Calculated properties

At the DFT (LDA) level, an atomically thin sheet of SbSe2 [C2/m, no. 12] (2-layer stack) shows an ionisation energy of 5.25 eV.
According to DFT-PBEsol, a (001)-oriented surface of wolframite-type GaTaO4 (5.0 Å thick) has an ionisation energy of 7.04 eV.
According to HISS, a (101)-oriented surface of NdZnAsO [P4/nmm, no. 129] (3.6 Å thick) (remark: doubtful: this k-mesh is coarse for a metal) has an ionisation energy of 4.27 eV.
Experiment gives InP (F-43m) an ionisation energy of 5.65 eV ((100) face, cleaned and annealed surface, UV photoemission). At the DFT-HSE06 level, a (100)-oriented surface of InP [P42/mnm, no. 136] (7.2 Å thick) shows an ionisation energy of 5.65 eV.